| crystal | symmetry | system | theory | result |
|---|---|---|---|---|
| MnP-type palladium monosilicide | Pnma, #62 | -3.6% biaxial strain in the (100) plane, other dimensions held | r²SCAN-L | near-Fermi-level density of states (DOS, window half-width ≈ 0.2 eV) 0.273 states/eV per atom; energy relative to the unstrained structure 46.51 meV atom⁻¹; average in-plane stress (tensile positive) -14.86 GPa |
| Ru$_3$Ni$_2$Al$_5$ | P4/mmm, #123 | - | optB88-vdW | near-Fermi-level density of states (DOS, window half-width ≈ 0.2 eV) 0.572 states/eV per atom |
| PtPbBiO$_6$ | P312, #149 | - | BLYP | near-Fermi-level density of states (DOS, window half-width ≈ 0.2 eV) 0.638 states/eV per atom; G$_H$ 33.07 GPa; Young's modulus (Voigt–Reuss–Hill average) 85.30 GPa; single-crystal elastic constant C11 154.1 GPa; single-crystal elastic constant C12 79.32 GPa; single-crystal elastic constant C13 43.57 GPa |
| SrPt$_3$Al$_2$ | P6/mmm, #191 | on the lattice of LaPt3Al2 | rMS-RPBEl | near-Fermi-level density of states (DOS, window half-width ≈ 0.2 eV) 0.277 states/eV per atom |
| Zr$_4$CO$_3$ | P2/m, #10 | - | DFT-HSE06 | near-Fermi-level density of states (DOS, window half-width ≈ 0.2 eV) 0.271 states/eV per atom |
| IrPt | I4$_1$/amd, #141 | - | MS-B86bl | near-Fermi-level density of states (DOS, window half-width ≈ 0.2 eV) 1.086 states/eV per atom; ⟨v$_F$⟩ 4.628 10⁵ m/s |
| La2FeZnO6 | R-3 | at 20 GPa | AM05 | near-Fermi-level density of states (DOS, window half-width ≈ 0.2 eV) 0.530 states/eV per atom; spin polarization P close to the Fermi level -100 %; maximum atom-resolved spin moment 1.652 μB |
| BaPt$_2$Zn$_2$ | I4/mmm, #139 | at 3 GPa | DFT (LDA) | near-Fermi-level density of states (DOS, window half-width ≈ 0.2 eV) 0.372 states/eV per atom |
| CaCdYZn | P4mm, #99 | on the lattice of CaMgYZn | DFT-HSE06 | near-Fermi-level density of states (DOS, window half-width ≈ 0.2 eV) 0.610 states/eV per atom; ⟨v$_F$⟩ 4.683 10⁵ m/s |
| tungsten hemicarbide (W$_2$C) | P$\bar{3}$1m, #162 | - | DFT-PBEsol | near-Fermi-level density of states (DOS, window half-width ≈ 0.2 eV) 0.566 states/eV per atom |
| YAg$_2$ | I4/mmm, #139 | - | optPBE-vdW | near-Fermi-level density of states (DOS, window half-width ≈ 0.2 eV) 0.428 states/eV per atom; ⟨v$_F$⟩ 5.670 10⁵ m/s; Drude plasma energy ħω_p averaged over directions 4.508 eV; ab-plane unscreened plasma frequency 4.677 eV; Drude ħω_p (c-axis component) 4.151 eV; ⟨ρλ⟩ (orientational average) 15.82 10⁻¹⁶ Ω m² |
| tantalum(IV) selenide (TaSe$_2$) | R$\bar{3}$m, #166 | - | optB88-vdW | near-Fermi-level density of states (DOS, window half-width ≈ 0.2 eV) 0.590 states/eV per atom; ⟨v$_F$⟩ 4.520 10⁵ m/s |
| SrNiGe | P4/nmm, #129 | - | DFT-r2SCAN | near-Fermi-level density of states (DOS, window half-width ≈ 0.2 eV) 0.764 states/eV per atom; Drude plasma energy ħω_p averaged over directions 3.914 eV; ab-plane unscreened plasma frequency 4.450 eV; ⟨ρλ⟩ (orientational average) 13.38 10⁻¹⁶ Ω m²; (ρλ)_ab 10.40 10⁻¹⁶ Ω m²; c-axis resistivity–mean free path product 31.44 10⁻¹⁶ Ω m² |
| Ba$_2$AuIn$_3$ | Cm, #8 | at 8 GPa | DFT-PBEsol | near-Fermi-level density of states (DOS, window half-width ≈ 0.2 eV) 0.641 states/eV per atom |
| In4HgSeTe2 | P2/m | at 4 GPa | DFT-r2SCAN | near-Fermi-level density of states (DOS, window half-width ≈ 0.2 eV) 0.344 states/eV per atom |
| ZrTaAg | P4/nmm | - | SCAN | near-Fermi-level density of states (DOS, window half-width ≈ 0.2 eV) 0.820 states/eV per atom |